{"formula": "2H-S2Ta", "sg": "P63/mmc", "xc": "r²SCAN+D3(BJ)-ATM", "electronic DOS in a window of about ±0.2 eV centered on the Fermi energy [states/eV per atom]": 0.762}
{"formula": "InHfZr2N4", "sg": "P2/m", "xc": "HSE06", "electronic DOS in a window of about ±0.2 eV centered on the Fermi energy [states/eV per atom]": 0.252}
{"formula": "Ga3TiZr2", "sg": "P4/mmm", "xc": "r2SCAN", "electronic DOS in a window of about ±0.2 eV centered on the Fermi energy [states/eV per atom]": 0.801}
{"formula": "O3Re", "sg": "P6/mmm", "case": "using the WO3 cell parameters", "xc": "r²SCAN+SOC", "electronic DOS in a window of about ±0.2 eV centered on the Fermi energy [states/eV per atom]": 0.204, "Fermi velocity averaged over the Fermi surface [10⁵ m/s]": 7.023}